DFT results

| compound | symmetry | system | method | E_ads of NH2 (r2SCAN) [eV] |
|---|---|---|---|---|
| NiAs-type AsTi | No. 194 | (10-10) face | DFT (r2SCAN) | -1.65 |